| Crystal | Case | Method | Remark | Log10 of the net rate per site in s⁻¹, ignoring competing reactions (150 °C) | Log10 of the net rate per site in s⁻¹, ignoring competing reactions (250 °C) | Log10 of the net rate per site in s⁻¹, ignoring competing reactions (350 °C) |
|---|---|---|---|---|---|---|
| amorphous HfO2 with 6.7 OH per nm² | reaction O-H* + ZnEt2 → O-ZnEt* + C2H6 (ZnEt2 = diethylzinc) at a full inhibitor layer of butanethiol (bound by BuSH + OH* → C4H9S* + H2O; 3.3 per nm²), 1.19 nm² cell, gas at 10 Pa | transition-state theory on optB88-vdW//r2SCAN+rVV10 | not checked against measurements; one patch of a glass that a learned potential made; with estimated vibrations | 1.9 | 1.3 | 0.9 |